Q: What does MACE-MPA-0 (machine-learned potential) give for the (100) surface of SrNiGe2 in Cmmm (4.1 Å film) (remark: doubtful: the cells may differ in a second way, such as a distortion that only some of them made, so their differences needn't come from the stated change)?
A: The surface energy σ is 0.8 J/m^2.

Task: estimate the r²SCAN+SOC result for a (100) slab of orthorhombic Pd3Te2 in Cmcm, orthorhombic (thickness t = 7.8 Å) (remark: doubtful: it includes the strain energy of another functional's geometry).
Answer: surface energy σ 0.6 J/m^2

Q: What does TM give for a (100) slab of orthorhombic IrB2 in Pmmn, orthorhombic (thickness t = 4.7 Å)?
A: The surface energy σ is 2.5 J/m^2.

Task: estimate the r²SCAN result for a (001) slab of monoclinic ScNi8P2 in C2/m, monoclinic (thickness t = 20.2 Å).
Answer: surface energy σ 2.0 J/m^2

Task: estimate the GGA-PBEsol result for a (010) slab of monoclinic SrFeN2 in P21/c, monoclinic (thickness t = 15.3 Å).
Answer: surface energy σ 1.1 J/m^2

Task: estimate the HSE result for a (110) slab of orthorhombic CoSn4 in Ccce, orthorhombic (thickness t = 10.9 Å) (remark: doubtful: it includes the strain energy of another functional's geometry).
Answer: surface energy σ 0.7 J/m^2

Q: What does r²SCAN give for a (11-20) slab of hexagonal Sc2PBi in P63/mmc, hexagonal (thickness t = 3.8 Å)?
A: The surface energy σ is 0.8 J/m^2.

Task: estimate the r²SCAN+D3(BJ) result for a (11-20) slab of rhombohedral Ti2PdN in R-3m, rhombohedral (thickness t = 4.4 Å).
Answer: surface energy σ 2.6 J/m^2

Task: estimate the HSE result for the (110) surface of ZrNH in F-43m (8.8 Å film).
Answer: surface energy σ 1.4 J/m^2

Task: estimate the SevenNet-0 (machine-learned potential) result for a (100) slab of tetragonal TiSiO4 in P-421m, tetragonal (thickness t = 8.7 Å).
Answer: surface energy σ 0.6 J/m^2

Q: What does GGA-PBEsol give for the (110) surface of ZrTa2Fe3 in P4/mmm (8.6 Å film)?
A: The surface energy σ is 2.4 J/m^2.

Q: What does GGA-PBEsol give for the (11-20) surface of MnFe2Ni in P-6m2 (4.9 Å film)?
A: The surface energy σ is 3.2 J/m^2.

Q: What does r²SCAN give for a (100) slab of monoclinic Cd6SSe4Te in C2, monoclinic (thickness t = 19.4 Å)?
A: The surface energy σ is 0.4 J/m^2.

Q: What does MACE-MPA-0 (machine-learned potential) give for a (10-11) slab of trigonal Co2Ag in P-3m1, trigonal (thickness t = 8.9 Å)?
A: The surface energy σ is 1.2 J/m^2.

Q: What does r²SCAN give for a (001) slab of monoclinic TiNbSi4 in C2/m, monoclinic (thickness t = 14.3 Å)?
A: The surface energy σ is 1.6 J/m^2.

Task: estimate the HISS result for a (101) slab of tetragonal Zr3Ir in I-42m, tetragonal (thickness t = 12.5 Å) (remark: doubtful: it includes the strain energy of another functional's geometry).
Answer: surface energy σ 1.9 J/m^2